With DFT (r2SCAN), we obtain for a (20-1)-oriented surface of monoclinic La3Pd7Ge4 (C2/m) an adsorption energy of whole H2S in r2SCAN of -0.67 eV.